| formula | space group | functional | reflectance trough wavelength [nm] | dip reflectance [%] |
|---|---|---|---|---|
| RhGa2 | Cmcm | DFT-r2SCAN | 620 | 45 |
| Sc2CoAl4Ge2 | I4/mmm | DFT-r2SCAN | 570 | 44 |
| Mn2AuC | P63/mmc | DFT-r2SCAN | 420 | 44 |
| LaNiAgGe2 | I-4m2 | DFT-r2SCAN | 690 | 43 |